Computed values

formula; space group; functional; remark; magnetic moment [μB per atom]
BiGeO₅Sn; C2/c; r2SCAN+rVV10; -; 0.00
Co₂GaS₆Ta; R3m; r2SCAN+rVV10; the magnetic order is undecided; 0.08
O₂SeZn₃; Cc; r2SCAN+rVV10; -; 0.00
Mo₂O₅Zr; C2/m; r²SCAN; the magnetic order is undecided; 0.07